Calculated properties

* orthorhombic Si2CN4 (Aea2), Rh atom occupying a Si lattice site (Rh_Si): r2SCAN (remark: this charge state isn't settled) distance from the Rh atom to its nearest neighbour, N (charge -2) 2.05 Å, displacement of the Rh atom from the lattice site (charge -2) 0.40 Å
* Ta3N5 (Cmcm), Rh on Ta's site, on the 8f site with 6 N neighbours at a mean 2.09 Å: DD-RSH-CAM (remark: this charge state isn't settled) distance from the Rh atom to its nearest neighbour, N (charge +2) 1.99 Å, displacement of the Rh atom from the lattice site (charge +2) 0.18 Å, distance from the Rh atom to its nearest neighbour, N (charge -2) 2.07 Å, displacement of the Rh atom from the lattice site (charge -2) 0.12 Å